First-principles data

Task: estimate the HSE06 on r2SCAN+rVV10 geometries result for monoclinic (P21/c) ZrO₂ with La on 6.25% and Ti on 3.12% of cation sites and compensating vacancies on 1.56% of O sites (stress-free, one quasi-random Zr29La2TiO63 cell) (remark: not checked against measurements).
Answer: energy relative to the polar orthorhombic Pca2_1 phase -44.2 meV per formula unit

Task: estimate the transition-state theory on optB88-vdW//r2SCAN+rVV10 result for the reaction C5H13O2Si* → C3H7* + C2H6O2Si* at a full inhibitor layer of trimethoxy(propyl)silane (bound by Si(nPr)(OMe)3 → SiC5H13O2* + CH3O*; 1.3 per nm²) on clean C54-TiSi₂(001) (1.57 nm² cell) (remark: r2SCAN+rVV10 missed its lab check on layers' densities and losses; other bonds change too; the products may lie far above their lowest places; the slab has a lower form).
Answer: decadic logarithm of the reverse reaction rate constant, k in s⁻¹, at 250 °C 3.7

Q: What does optB88-vdW//rev-vdW-DF2 give for the formation of MoO(NH₂)Cl₂* and Cl* from MoO(NH₂)Cl₃* on the Mo/N-terminated β-Mo₂N(001) slab (remark: this method puts whole depositions too far uphill)?
A: The ΔrE for separately adsorbed species is -0.84 eV.

Task: estimate the ωB97M-V//ωB97X-D3(BJ) result for the gas-phase dissociative ionization e⁻ + SiF(OMe) → SiF + OCH3⁺ (rearranged) + 2 e⁻ (remark: not checked against measurements).
Answer: thermochemical reaction threshold ΔE(0 K) 12.17 eV

Q: What does ωB97M-V//ωB97X-D3(BJ) give for the breakup of the free negative ion GeClBr₃⁻ into GeBr₃⁻ and Cl fragments (remark: not checked against measurements)?
A: The dissociation energy (T = 0 K) is 2.00 eV.

Task: estimate the RPBE//r2SCAN+rVV10 result for the etch step *MoF + *F → MoF2(g) (the Mo is an adatom, and takes F from the terrace) on Mo(110) with a terrace F coverage of 0.9 nm⁻² (1.12 nm² cell) (remark: not checked against measurements; a higher saddle may lie on the way).
Answer: activation energy barrier 0.61 eV and transition-state energy relative to the adsorbed products 0.20 eV

Q: What does LAK on r2SCAN geometries give for a Ga atom (bonded to 4 O; 3.64 Å from the defect) at interstitial H (charge +1; as a hydroxyl; nearest metals In at 2.7 Å, Ga at 2.9 Å, In at 2.9 Å, Ga at 3.2 Å and Ga at 3.3 Å) in amorphous In-Ga-Zn-O (In:Ga:Zn = 1:2:1) (remark: such values missed their lab check; a learned potential made the glass; includes a lasting rearrangement of the glass)?
A: The ⁷¹Ga quadrupole coupling constant (C_Q) is -20.5 MHz.

Q: What does optB88-vdW//rev-vdW-DF2 give for CH₃OH* ⟶ CH₂OH* + H* at the Si-terminated (011) facet of PtSi (lattice constants b < a < c) (remark: the same calculation in rev-vdW-DF2 missed its lab check)?
A: The forward activation barrier from the adsorbed reactant is 1.47 eV and the Ea,app (from the gas-phase reactant) is 0.66 eV.

Task: estimate the rev-vdW-DF2 result for SiH₂Cl₂(ad) → SiHCl₂(ad) + H(ad) on Co/Si-terminated CoSi(100) precovered with 20.5 × 10¹⁴ Co atoms/cm² (1.17 nm² cell) (remark: the saddle is mainly another motion than the bond's breaking; further bonds break past the saddle).
Answer: dTS(Si-H), breaking bond 1.50 Å, transition-state imaginary-mode wavenumber with immobile slab atoms, sign dropped 23 1/cm, net adsorbate charge at the transition state from Bader analysis -0.03 e and zero-point vibrational energy correction to the forward reaction barrier -0.02 eV

Task: estimate the harmonic transition-state theory on r2SCAN+rVV10//rev-vdW-DF2 result for B atom transfer from adsorbed BBB to the Si-terminated NbSi₂(101̄2) surface, leaving B2* (remark: the same calculation in rev-vdW-DF2 missed its lab check on barriers; the surface itself rearranges; the saddle has no imaginary mode on a rigid slab).
Answer: 200 °C forward rate constant, log10(k/s⁻¹) 7.9, 300 °C forward rate constant, log10(k/s⁻¹) 8.8 and 400 °C forward rate constant, log10(k/s⁻¹) 9.4

Q: What does ωB97M-V//r2SCAN+rVV10 give for the reaction Si-H* + SiH3Cl → Si-Cl* + SiH4 on Si(100)-2×1:H, with a single H on every dimer atom (1.18 nm² cell) (remark: r2SCAN+rVV10 missed its lab check on barriers)?
A: The activation barrier from the adsorbed state is 1.85 eV and the apparent activation energy relative to the separated reactants is 1.51 eV.

Task: estimate the PBEsol ΔSCF on r2SCAN+rVV10 geometries result for a surface Hf atom (bonded to 6 O, and to Cl of the adsorbate; 1.4 Å below the adsorbate-free surface's top heavy atom) beside reacted HCl (split into Cl (on Hf) and H (on O)) on amorphous HfO₂ with 6.7 OH groups/nm² (coverage 0.84 per nm²) (remark: its lab check passed, but had no case like this; one small patch, and a learned potential made the glass; other products may be lower; less sure for a transition metal in a compound).
Answer: EB(Hf 4f7/2) − EB(substrate Hf 4f7/2) 0.92 eV

Q: What does ωB97M-V//ωB97X-D3(BJ) give for the gas-phase ion-pair formation e⁻ + Co(O)H2 → CoH2⁺ (rearranged) + O⁻ + e⁻ (remark: not checked against measurements; unsure, as CCSD(T) disagrees; the double hybrid and the other functionals disagree; a species has a lower, rearranged form; the neutral has a lower form)?
A: The thermochemical reaction threshold ΔE(0 K) is 8.54 eV.

Q: What does B2GP-PLYP-D3(BJ)//ωB97X-D3(BJ) give for the gas-phase dissociative ionization e⁻ + YCl2(SMe) → YCl(SMe) + Cl⁺ + 2 e⁻ (remark: not checked against measurements)?
A: The thermochemical reaction threshold ΔE(0 K) is 18.19 eV.

Task: estimate the r2SCAN on r2SCAN+rVV10 geometries result for a surface O atom (bonded to Si, and to Zr of the adsorbate; 0.2 Å below the adsorbate-free surface's top heavy atom) beside the adsorbed product of the step O-Zr(C5H5)(NMe2)2* + O3 → O-Zr(C5H5)(NMe2)(NMeCH2-OOOH)* (earlier: ZrCp(NMe2)3 binds at O-H and loses NMe2 as HNMe2) on α-cristobalite SiO₂(101) slab with single (Q3) silanols at a coverage of 4.9 nm⁻² (coverage 0.61 per nm²) (remark: the product may have lower forms).
Answer: ground-state Bader charge of O -1.48 e and Bader charge of O with the core hole (hole charge included) -0.85 e

Task: estimate the r2SCAN-D4//ωB97X-D3(BJ) result for gaseous Co(OH) (name: hydroxocobalt) (remark: not checked against measurements; not a one-electron transition, so may not be a spectrum's first strong band).
Answer: ionisation energy (vertical) 8.12 eV